Crystal & System & Method & Remark & Stable defect charge from VBM to CBM of amorphous In$_3$GaZn$_2$O$_8$ [e] \\
\hline
V_O–Cl complex near the a-Al$_2$O$_3$/a-In$_3$GaZn$_2$O$_8$ interface & z = 0.4 Å into amorphous Al$_2$O$_3$, with z = 0 at interface 1 & DFT-r2SCAN & one site in one model; shallow levels aren't counted & 1 \\